Task: estimate the rSCAN result for SrPtGe3 in I4mm (-4.5% biaxial strain in the (001) plane, other dimensions held).
Answer: N(E) within ~0.2 eV of E_F 0.269 states/eV per atom